Simulation summary

With HSE06@PBE, we obtain for PbGeSeTe [R3m, no. 160] a calculated band gap of 0.7 eV.
Calculations on ordered InP0.75As0.25 [P-43m, no. 215] (using the In4P3Sb cell parameters) with PBE0 yield a calculated band gap of 1.3 eV.
Calculations on BAlN2 [P-4m2] with RPBE yield a calculated band gap of 3.2 eV.
Calculations on half-Heusler TiPdGe (at a pressure of 20 GPa) with DFT (LDA) yield a calculated band gap of 0.9 eV.
With DFT-PBEsol, we obtain for In2GaP2As [I-4m2, no. 119] a calculated band gap of 0.4 eV.
Experiment gives unstrained Al (Fm-3m) a band gap of 0 eV (a metal, no gap). Calculations on Al [Fm-3m] (-1% uniaxial strain along [110]) with DFT-PBEsol yield a calculated band gap of 0.0 eV.
With DFT-HSE06, we obtain for ScInGaN3 [P3m1, no. 156] a calculated band gap of 2.9 eV.
With DFT-PBE, we obtain for PtCuAl4 [I422, no. 97] a calculated band gap of 0.0 eV.